Simulation summary

When an O atom (bonded to 1 In and 2 Zn; 3.38 Å from the defect) at interstitial H (charge -1; as a hydroxyl; nearest metals Zn at 2.4 Å, In at 2.7 Å, Ga at 3.0 Å, Zn at 3.4 Å and Zn at 4.0 Å) in low-density a-InGaZnO4 (ρ = 4.75 g/cm³) is calculated with HSE06 on r2SCAN geometries (remark: such values missed their lab check; a learned potential made the glass; metals trap two of the electrons, and in HSE06 such forms are almost never as stable as charge +1; includes a lasting rearrangement of the glass), the quadrupole coupling C_Q of ¹⁷O is 5.20 MHz.